When YbY₂S₄ (space group I-42d, #122) is calculated with r2SCAN, the mean electron mass is 0.63 m_e.
We ran r²SCAN shifted to the HSE06 gap on ordered Hg₀.₅Zn₀.₅S (space group Pmc2₁, #26) and found that its calculated onset above band gap is 0.11 eV, its onset of direct absorption at 10 per μm is 3.05 eV, its direct absorption at 589 nm is 5.1 per μm and its efficiency of an ideal solar cell 0.5 μm thick by direct absorption is 27.3 %.
When NiPt(CN)₆ (space group Fm-3m, #225) is calculated with r2SCAN, the bulk over shear modulus is 3.41, the longitudinal sound speed is 6.00 km/s, the transverse sound speed is 2.76 km/s, the mean sound speed is 3.11 km/s, the Debye temperature is 340 K and the minimum lattice thermal conductivity is 0.87 W/(m K).
We ran r2SCAN on ZrPdAs (space group P-62m) and found that its electrons per atom (filled shells, Zr 4d) is 3.1, its band centre from the Fermi level (filled shells, Zr 4d) is -2.89 eV, its electrons per atom (filled shells, Pd 4d) is 9.2, its band centre from the Fermi level (filled shells, Pd 4d) is -4.02 eV, its electrons per atom (filled shells, As 4s) is 1.5 and its band centre from the Fermi level (filled shells, As 4s) is -12.65 eV.
We ran r2SCAN on CrTi₃S₆ (space group P-31c, #163) and found that its shear modulus is 54.4 GPa, its Young's modulus is 128 GPa, its Poisson ratio is 0.17, its density is 3.64 g/cm³, its hydrostatic bulk modulus is 63.3 GPa and its universal anisotropy index is 0.20.
When Fe₂CoAlC (space group P4/mmm, #123) is calculated with r2SCAN, the absorption of a small sphere in water (400 to 700 nm) is 14 μm²/μm³ and the absorption of a small sphere in water (700 to 1350 nm) is 6.2 μm²/μm³.
We ran r2SCAN on Zr₂Rh₃In (space group P-3m1, #164) and found that its permittivity at 633 nm (ε1) is 7.7 and its permittivity at 633 nm (ε2) is 12.
When La2Pt3Al4Si2 (space group Cmmm) is calculated with r2SCAN, the plasma frequency is 4.58 eV, the rms Fermi velocity is 6.07 ×10⁵ m/s, the resistivity times mean free path is 14.8 ×10⁻¹⁶ Ω m², the lowest plasma frequency is 3.02 eV, the highest plasma frequency is 5.33 eV and the resistivity times mean free path along best axis is 10.8 ×10⁻¹⁶ Ω m².
We ran r2SCAN on Zr₆C₅ (space group C2/m, #12) and found that its interband ε2 (3 eV) is 11 and its interband ε2 (5 eV) is 9.5.
When TlLaSe₂ (space group R-3m, #166) is calculated with r²SCAN+rVV10, the volume is 31.7 Å³/atom.
We ran r2SCAN on Y₄Ru₂In₅ (space group P2/m, #10) and found that its permittivity at 633 nm (ε1) is -7.2 and its permittivity at 633 nm (ε2) is 15.
When Ca6Zn2In (space group Immm) is calculated with r2SCAN, the plasma frequency is 2.39 eV, the rms Fermi velocity is 3.36 ×10⁵ m/s, the resistivity times mean free path is 31.4 ×10⁻¹⁶ Ω m², the lowest plasma frequency is 1.87 eV, the highest plasma frequency is 2.78 eV and the resistivity times mean free path along best axis is 24.6 ×10⁻¹⁶ Ω m².
When Cu₂Sb (space group C2/m, #12) is calculated with r²SCAN+rVV10, the mean Bader basin volume (Cu) is 13.0 Å³ and the mean Bader basin volume (Sb) is 24.3 Å³.
When BaSrMgRh (space group R3m, #160) is calculated with r²SCAN+rVV10, the quadrupole coupling size (Sr) is 6.23 MHz, the highest NQR line (Sr) is 1.04 MHz, the field gradient Vzz (Mg) is 2.09 ×10²¹ V/m², the field gradient's asymmetry (Mg) is 0.00, the quadrupole coupling size (Mg) is 10.0 MHz and the highest NQR line (Mg) is 3.01 MHz.
We ran r²SCAN+U shifted to the HSE06 gap on Sr₃MnSnO₇ (space group I4mm, #107) and found that its refractive index at 589 nm (across c) is 2.56 and its refractive index at 589 nm (along c) is 2.18.
We ran r2SCAN on GdPd₂Ge₂ (space group I4/mmm, #139) and found that its energy of formation is -0.82 eV/atom.
When Ca3Hg2 (space group P4/mbm) is calculated with r2SCAN, the mean Bader basin volume (Ca) is 18.4 Å³ and the mean Bader basin volume (Hg) is 47.7 Å³.
We ran r²SCAN+U on orthorhombic La₂CoO₄ and found that its elastic constant (C44) is 65.1 GPa, its elastic constant (C55) is 80.0 GPa and its elastic constant (C66) is 61.1 GPa.
When Cs₂PbNb₆Cl₁₈ (space group R-3, #148) is calculated with r²SCAN+rVV10, the electron mass (in the ab plane) is 18 m_e and the electron mass (along c) is 26 m_e.
We ran r²SCAN+rVV10 on SrAu₂As₄ (space group Fddd, #70) and found that its plasma frequency is 0.48 eV, its rms Fermi velocity is 2.91 ×10⁵ m/s, its resistivity times mean free path is 711 ×10⁻¹⁶ Ω m², its lowest plasma frequency is 0.32 eV, its highest plasma frequency is 0.58 eV and its resistivity times mean free path along best axis is 445 ×10⁻¹⁶ Ω m².
We ran r2SCAN on ordered YMg₀.₅Zn₀.₅ (space group P4/mmm, #123) and found that its interband ε2 (0.5 eV) is 53, its interband ε2 (0.75 eV) is 33, its interband ε2 (1 eV) is 30, its interband ε2 (1.25 eV) is 26, its interband ε2 (1.5 eV) is 20 and its interband ε2 (2 eV) is 19.
When TaPd₁₂In₃ (space group P4/mmm, #123) is calculated with r2SCAN, the permittivity at 633 nm (ε1) is -12 and the permittivity at 633 nm (ε2) is 36.
We ran r2SCAN on Ra₂EuTeO₆ (space group Fm-3m, #225) and found that its colour CIELAB (L*) is 42, its colour CIELAB (a*) is -5, its colour CIELAB (b*) is -3 and its colour CIELAB (C*) is 5.
When the 99Ru Mössbauer spectrum of TiNiRuZn (space group Pmmm) is calculated with r2SCAN, the isomer shift against Ru metal (Ru) is -0.20 mm/s, the quadrupole coupling (Ru) is -0.78 mm/s, the field gradient Vzz (Ru) is -10.0 ×10²¹ V/m² and the field gradient's asymmetry (Ru) is 0.70.
We ran r2SCAN on Pb3(SeO3)2Cl2 (space group C2/c) and found that its hole mass (at 18° from [101]) is 0.70 m_e, its hole mass (at 20° from [10−1]) is 1.1 m_e and its hole mass (along b) is 3.9 m_e.
We ran r2SCAN on La2Mg3Co2Al (space group Cm) and found that its field gradient Vzz (Al) is 1.07 ×10²¹ V/m², its field gradient's asymmetry (Al) is 0.79, its quadrupole coupling size (Al) is 3.80 MHz and its highest NQR line (Al) is 1.04 MHz.
When Mg₇Pd (space group R-3m, #166) is calculated with r2SCAN, the absorption of a small sphere in water (400 to 700 nm) is 9.1 μm²/μm³ and the absorption of a small sphere in water (700 to 1350 nm) is 2.3 μm²/μm³.
When CsKBiO₃ (space group C2/c, #15) is calculated with r2SCAN, the mean Bader basin volume (Cs) is 37.3 Å³, the mean Bader basin volume (K) is 19.9 Å³, the mean Bader basin volume (Bi) is 18.7 Å³ and the mean Bader basin volume (O) is 18.6 Å³.
When In7Cr9S24 (space group Cm) is calculated with r2SCAN, the volume is 20.7 Å³/atom.
We ran r2SCAN on MnP-type FeAs (space group Pnma, #62) and found that its reflectance (450 nm) is 52 %, its reflectance (550 nm) is 54 %, its reflectance (633 nm) is 55 % and its reflectance (650 nm) is 54 %.
We ran r2SCAN on LiNi₄Cd (space group F-43m, #216) and found that its mean Bader basin volume (Li) is 3.3 Å³, its mean Bader basin volume (Ni) is 13.8 Å³ and its mean Bader basin volume (Cd) is 17.3 Å³.
We ran r2SCAN on Cr₂FeRhN (space group Pmm2, #25) and found that its log moment slope with log volume is 1.20 and its hydrostatic bulk modulus is 169 GPa.